Computed values

## rhombohedral rhodium oxide (Rh<sub>2</sub>O<sub>3</sub>) [R-3c, No. 167], (0001) slab, film 4.7 angstroms in thickness
r2SCAN results
theoretical VBM–CBM gap: 0.00 eV
observed: bulk Rh2O3 (I, R-3c): band gap = 1.4 eV

## cubic magnesium oxide (MgO) [Fm-3m, No. 225], (001) slab, film 6.2 angstroms in thickness
PBEsol results
remark: doubtful: it includes the strain energy of another functional's geometry
surface energy γ: 0.96 J/m^2
observed: surface energy = 1.2 J/m² ((001) face, extrapolated to 0 K)